Calculated properties

We ran PET-MAD-S 1.6 (machine-learned potential) on CsRbBa2I6 [Pmn21, No. 31] and found that its shear modulus (Hill average) is 5.96 GPa, its Young's modulus (Hill average) is 15.37 GPa, its highest zone-centre vibration of the computed cell is 125.2 cm⁻¹, its energy of mixing from CsBaI3 and RbBaI3 in the Pnma structure is 0.436 meV/atom, its Poisson's ratio (Hill average) is 0.290 and its longitudinal speed of sound in a polycrystal is 2.171 km/s.
When an ultrathin sheet of VSn2S6 [C2/m, No. 12] (2-layer) is calculated with GGA-PBE (remark: doubtful), the density of states within about 0.2 eV of the Fermi level is 0.246 states/eV per atom and the spin polarisation near the Fermi level is 90.07 %.
We ran GGA-PBE on a (100)-oriented surface of CeFeSi [P4/nmm, No. 129] (film thickness 4.0 Å) and found that its electron affinity is 3.0 eV.
We ran GGA-PBEsol on the (010) surface of Cs2KRbS6 [Cm] (11.4 Å film) and found that its surface energy is 0.2 J/m2.
When a neutral Cl vacancy in Rb2ZnNiCl6 [P-3] (30-atom cell) is calculated with HSE, the calculated gap between filled and empty levels is 0.478 eV, the net spin moment of the cell is 5 μB and the largest spin moment on one atom is 1.613 μB.
When ordered CdSe0.5Te0.5 [R3m, No. 160] (-2.4% biaxial strain in the (0001) plane ({111} of the parent cubic lattice)) is calculated with GGA-PBEsol, the lattice constant a is 4.343 Å.
We ran LDA on a Ga-for-Ge substitution in a sheet of GST124 (1-in-4 replacement) (remark: doubtful) and found that its net spin moment of the cell is 0.000 μB and its largest spin moment on one atom is 0.000 μB.
We ran GGA-PBEsol on Al2NP [P3m1] and found that its lattice constant a is 3.455 Å, its lattice constant c is 5.780 Å, its density is 2.750 g/cm³, its mean distance to the nearest neighbour is 2.025 Å and its shortest distance between two atoms is 1.899 Å.
When SnSiS2Se2 [C2] is calculated with GGA-PBEsol, the lattice constant a is 8.158 Å, the lattice constant b is 9.449 Å, the lattice constant c is 5.693 Å and the β of the conventional cell is 133.8 °.
As measured, MoS2 (P63/mmc) has an electron mass of 0.85 m_e (approximate, electron-doped surface layer, density of order 1e13 cm-2, ARPES). When 3R-molybdenum disulfide [R3m, No. 160] is calculated with GGA-PBEsol, the mean electron effective mass is 0.60 m_e.
When L12 LaPb3 [Pm-3m] is calculated with r²SCAN, the density of states within about 0.4 eV of the Fermi level is 0.548 states/eV per atom.
When ordered InP0.2As0.8 [R3m, No. 160] is calculated with SevenNet-l3i5 (machine-learned potential), the elastic constant C44 is 20.99 GPa, the Poisson's ratio (Hill average) is 0.298, the Vickers hardness (empirical estimate) is 3.517 GPa, the longitudinal speed of sound in a polycrystal is 3.951 km/s, the transverse speed of sound in a polycrystal is 2.121 km/s and the elastic Debye temperature is 229.4 K.